crystal  space group  theory  elastic modulus c11 [GPa]  elastic modulus c12 [GPa]  elastic modulus c13 [GPa]  elastic modulus c22 [GPa]  elastic modulus c23 [GPa]  elastic modulus c33 [GPa]
ZrBe  Cmcm  r2SCAN meta-GGA  149  72.7  87.5  183  68.1  192